Crystal & Symmetry & Case & Theory & Result \\
\hline
trigonal BaSi2 & P-3m1 & -2.4% uniaxial strain along [11-20], other dimensions held & LDA+SOC & electronic DOS in a window of about ±0.2 eV centered on the Fermi energy 0.328 states/eV per atom; ⟨vF⟩ 5.869 10⁵ m/s \\
Zn₅SnSi & No. 123 & on the lattice of Pd5SnSi & r2SCAN+SOC & electronic DOS in a window of about ±0.2 eV centered on the Fermi energy 0.308 states/eV per atom \\
MgLa2GaN & P4/mmm & - & DFT-r2SCAN & electronic DOS in a window of about ±0.2 eV centered on the Fermi energy 0.298 states/eV per atom \\
PdNiSn₄ & No. 123 & - & r2SCAN+rVV10 & electronic DOS in a window of about ±0.2 eV centered on the Fermi energy 0.396 states/eV per atom \\
Ni₃Sn & No. 139 & - & WC & electronic DOS in a window of about ±0.2 eV centered on the Fermi energy 0.644 states/eV per atom; ⟨vF⟩ 3.969 10⁵ m/s \\
ZrIr2Zn & P4/mmm & +1.5% biaxial strain in the (110) plane, other dimensions held & HSE12s & electronic DOS in a window of about ±0.2 eV centered on the Fermi energy 0.176 states/eV per atom; ⟨vF⟩ 5.483 10⁵ m/s; E_strain 11.20 meV atom⁻¹; half-trace of the in-plane stress tensor (compression negative) 7.389 GPa \\
Ti₂ReB₂ & No. 127 & - & DFT-PBEsol & electronic DOS in a window of about ±0.2 eV centered on the Fermi energy 0.250 states/eV per atom \\
ScZr₄TaSi₄ & No. 83 & - & DFT-HSE06 & electronic DOS in a window of about ±0.2 eV centered on the Fermi energy 0.612 states/eV per atom \\
Nb₄Cu₃ & No. 191 & - & TASK & electronic DOS in a window of about ±0.2 eV centered on the Fermi energy 0.808 states/eV per atom \\
Y₄N₃ & No. 221 & - & DFT-HSE06 & electronic DOS in a window of about ±0.2 eV centered on the Fermi energy 0.304 states/eV per atom \\
Ti2GaGe3 & Amm2 & +1.6% biaxial strain in the (001) plane & DFT-PBEsol & electronic DOS in a window of about ±0.2 eV centered on the Fermi energy 0.337 states/eV per atom; E_strain 7.260 meV atom⁻¹; half-trace of the in-plane stress tensor (compression negative) 4.461 GPa \\
MgLaPt₂Al₂ & No. 164 & - & DFT (LDA) & electronic DOS in a window of about ±0.2 eV centered on the Fermi energy 0.613 states/eV per atom \\
Sc₂CuGa & No. 123 & - & DFT-r2SCAN & electronic DOS in a window of about ±0.2 eV centered on the Fermi energy 0.718 states/eV per atom; Drude plasma energy ħω_p averaged over directions 4.529 eV; ħω_p,ab 4.493 eV; c-axis Drude plasma frequency 4.600 eV; ⟨ρλ⟩ (orientational average) 11.58 10⁻¹⁶ Ω m²; in-plane ρλ product 11.68 10⁻¹⁶ Ω m² \\
HfZrTi₂As₂ & No. 107 & at 2.5 GPa & rMS-RPBEl & electronic DOS in a window of about ±0.2 eV centered on the Fermi energy 0.483 states/eV per atom \\
PtTe & No. 63 & - & DFT (LDA) & electronic DOS in a window of about ±0.2 eV centered on the Fermi energy 0.444 states/eV per atom; ⟨vF⟩ 7.588 10⁵ m/s \\
MgPd₅ & No. 65 & -1.2% biaxial strain in the (001) plane & DFT-r2SCAN & electronic DOS in a window of about ±0.2 eV centered on the Fermi energy 0.944 states/eV per atom; E_strain 2.013 meV atom⁻¹; half-trace of the in-plane stress tensor (compression negative) -1.969 GPa \\
CaAu2Ge2 & I4/mmm & on the lattice of CaPd2Ge2 & DFT-r2SCAN & electronic DOS in a window of about ±0.2 eV centered on the Fermi energy 0.256 states/eV per atom; Drude plasma energy ħω_p averaged over directions 5.864 eV; ħω_p,ab 5.456 eV; c-axis Drude plasma frequency 6.603 eV; ⟨ρλ⟩ (orientational average) 14.53 10⁻¹⁶ Ω m²; in-plane ρλ product 16.74 10⁻¹⁶ Ω m² \\
SrCa₂LaNi & No. 123 & -2.25% biaxial strain in the (100) plane & MS1 & electronic DOS in a window of about ±0.2 eV centered on the Fermi energy 0.712 states/eV per atom; E_strain 8.547 meV atom⁻¹; half-trace of the in-plane stress tensor (compression negative) -1.634 GPa \\
Ba₂TaSnO₆ & No. 123 & at 12 GPa & HSE03 & electronic DOS in a window of about ±0.2 eV centered on the Fermi energy 0.239 states/eV per atom \\
BiAlPAs & No. 160 & - & r2SCAN+D3(BJ)-ATM & electronic DOS in a window of about ±0.2 eV centered on the Fermi energy 0.271 states/eV per atom \\
Si₅C & No. 44 & at 6 GPa & GFN1-xTB (tight binding) & electronic DOS in a window of about ±0.2 eV centered on the Fermi energy 0.050 states/eV per atom \\
Bi2Te3-type In2Te3 & R-3m & - & r2SCAN-L & electronic DOS in a window of about ±0.2 eV centered on the Fermi energy 0.249 states/eV per atom \\
MgTaN₂ & No. 166 & - & DFT-HSE06 & electronic DOS in a window of about ±0.2 eV centered on the Fermi energy 0.212 states/eV per atom; ⟨vF⟩ 8.102 10⁵ m/s; shear modulus (VRH average) 167.9 GPa; Young's modulus (Voigt–Reuss–Hill average) 408.4 GPa; single-crystal elastic constant C11 523.7 GPa; single-crystal elastic constant C12 126.1 GPa \\
NbZr3C4 & Pmmm & on the lattice of NbTi3C4 & SCAN & electronic DOS in a window of about ±0.2 eV centered on the Fermi energy 0.200 states/eV per atom \\